Simulation summary

A freestanding sheet of SbNbC<sub>2</sub> was studied in PET-OMat-S+D3(BJ) (machine-learned potential), where its formation energy equals 0.81 eV per atom.
CuCoP<sub>4</sub> (P-1) was studied in LDA, where its formation energy equals -0.28 eV per atom.